| crystal | symmetry | theory | remark | highest zone-center phonon [cm-1] |
|---|---|---|---|---|
| Cu2TiO3 | Pmmn | r2SCAN+U+rVV10 | without LO-TO splitting | 854 |